With r²SCAN+rVV10, we obtain for a shorted capacitor of tetragonal (P42/nmc) Hf0.5Zr0.5O2 (100) between O-ended IrO2(100) electrodes (8 cation planes thick, ordered alloy, clamped to the polar phase's lattice, pseudocubic indices, fourfold axis in the plane along the polar phase's long axis, rutile IrO2 strained to fit the film, abrupt single-domain model, at the wider of its two interfaces) (remark: not checked against measurements; an electrode reconstructed; the film reconstructed here) an areal density of contacts from the film's Hf to the electrode's O of 5.0 per nm², a shortest length of contacts from the film's Hf to the electrode's O of 2.11 Å, a mean length of contacts from the film's Hf to the electrode's O of 2.21 Å, an areal density of contacts from the film's Hf to the electrode's Ir of 7.6 per nm², a shortest length of contacts from the film's Hf to the electrode's Ir of 2.80 Å and a mean length of contacts from the film's Hf to the electrode's Ir of 3.35 Å.